First-principles data

Calculations on V on Al's site in α-Al2O3 (R-3c) (charge +2) with PBEsol yield an on-site spring constant k_min of vanadium in the most compliant direction of 26.8 eV/Å², an on-site force constant of V along the intermediate principal axis of 33.4 eV/Å² and an on-site force constant of V along the stiffest direction of 33.4 eV/Å².